RbAgO2 (No. 15), (100) surface plane, 6.5 Å film | r²SCAN+D3(BJ) | surface formation energy 0.4 J/m2
In6GaAlN8 (Cm), neutral N vacancy (site 3 of 8), 32-atom cell, from the pure elements | SevenNet-l3i5 (machine-learned potential) | defect formation enthalpy ΔHf 3.1 eV